Sc2PdSb3 [P-4m2] (+0.75% biaxial strain in the (001) plane) was studied in r2SCAN meta-GGA, where its density of states within about 0.2 eV of the Fermi level equals 0.598 states/eV per atom, its energy relative to the unstrained cell equals 1.232 meV/atom and its mean in-plane stress, positive in tension equals 1.054 GPa.

MoCo4Al5 [P4/mmm] was studied in HSE06 hybrid DFT, where its density of states within about 0.2 eV of the Fermi level equals 0.281 states/eV per atom.

cubic NiBa4 [Pm-3m] was studied in HSE06 hybrid DFT, where its density of states within about 0.2 eV of the Fermi level equals 0.740 states/eV per atom, its shear modulus (Hill average) equals 8.31 GPa, its Young's modulus (Hill average) equals 20.57 GPa, its elastic constant C11 equals 21.79 GPa, its elastic constant C12 equals 8.66 GPa and its elastic constant C44 equals 9.74 GPa.

hexagonal Sc3O [P6_322] was studied in v2-sregTM, where its density of states within about 0.2 eV of the Fermi level equals 1.380 states/eV per atom.